Computed values

We ran RPBE//rev-vdW-DF2 on adsorbed CH2CCH on the Si-terminated (011) facet of PtSi (axes chosen so that b < a < c) (remark: the same calculation in rev-vdW-DF2 missed its lab check) and found that its energy of formation from CH4(g) and H2(g) is 4.31 eV.
We ran rev-vdW-DF2 on CHOH on the (111) surface of molybdenum (remark: this method missed its lab check) and found that its ΔE_form with CH4, H2O and H2 gases as the energy reference is 1.04 eV.